Calculations on W4Mo3CrC8 (space group Amm2, #38) with BLYP yield an electronic density of states near the Fermi level (within about 0.4 eV) of 0.225 states/eV per atom.

Calculations on MnFe2PdCo2 (space group P2/m) with r²SCAN yield a magnetization M of 2.4 Bohr magnetons per atom.